First-principles data

surface-bound SiH₂SiH₂ on silicon-terminated TaSi₂(10-12); r²SCAN+rVV10//rev-vdW-DF2 (remark: the same calculation in rev-vdW-DF2 missed its lab check; an adsorbate has partly split); ΔE_form (ref. SiH₄(g) and H₂(g)): -1.60 eV
a-SiO₂ surface, OH coverage 4.1 nm⁻², reaction O-H* + SiMe3(NEt2) → O-SiMe2(NEt2)* + CH4 (first ligand exchange), 1.45 nm² supercell; transition-state theory on r²SCAN+rVV10 (remark: this method missed its lab check on barriers; one patch of a glass that a learned potential made); log10 of the rate constant in s⁻¹ from the adsorbed state at 100 °C: -6.6; log10 of the rate constant in s⁻¹ from the adsorbed state at 200 °C: -2.5; log10 of the rate constant in s⁻¹ from the adsorbed state at 300 °C: 0.1; log10 of the rate constant in s⁻¹ from the adsorbed state at 400 °C: 2.0
the reaction Ru(PhEt)(chd)* → Ru(chd)* + PhEt* on Ru(0001) precovered with 0.6 PhEt per nm², 1.59 nm² cell, PhEt: ethylbenzene, chd: 1,3-cyclohexadiene; optB88-vdW//rev-vdW-DF2 (remark: the same calculation in rev-vdW-DF2 missed its lab check on clean surfaces' barriers; the clean surface's value is doubtful; DFT didn't follow the whole path); transition-state destabilisation relative to the clean surface, both energies referenced to the gas (positive = less stable): -0.15 eV
corundum (Al₂O₃), Ru at an interstitial site (Ruᵢ), total magnetic moment 1 μB for q = +3 and 0 μB for q = +2, metastable configuration at q = +3; HISS (remark: from an extrapolated curve; such barriers missed their lab check, and real ones can be far lower); classical hole-capture energy barrier from the crossing of the configuration-coordinate curves, initial charge +2: 0.30 eV
cubic Ir [Fm-3m], suspended (111)-oriented film, 3.11 nm in thickness,, 14 atomic layers thick, [10-1] transport direction, T = 300 K; PBEsol + non-self-consistent spin-orbit coupling on rescaled r²SCAN geometries (remark: not checked against measurements); ballistic-limit G/W: 67.8 G₀/nm; area-specific ballistic conductance G_bal/A: 1.69 ×10¹⁵ S/m²; per-area ballistic conductance ratio (G/A)/(G/A)_bulk: 0.873; ratio of electrical conductivity to that of the bulk for a common constant relaxation time: 0.711
the reaction Rh(C2H5)F* → RhF* + C2H5* on Al/Rh-terminated RhAl(110); rev-vdW-DF2 (remark: this method puts whole depositions too far uphill); reaction energy E_rxn, non-interacting separate adsorbates: 0.68 eV
amorphous oxide with a metal composition of In:Ga:Zn = 1:3:2, In atom (bonded to 5 O; to 6 O without the defect; 3.96 Å from the defect) at an O vacancy (charge +2; the missing O was bonded to 1 In and 3 Ga; nearest metals Ga at 2.2 Å, In at 2.3 Å, Ga at 2.5 Å, Ga at 2.6 Å and Ga at 3.0 Å); LAK on r²SCAN geometries (remark: such values missed their lab check, which had only other elements; a learned potential made the glass); indium-115 quadrupolar coupling C_Q: 151 MHz
cyclo[C(CHCH)CCHCHCHCH](ads) on Mo(321); optB88-vdW//rev-vdW-DF2 (remark: the same calculation in rev-vdW-DF2 missed its lab check); ΔE_form (ref. CH₄(g) and H₂(g)): 6.39 eV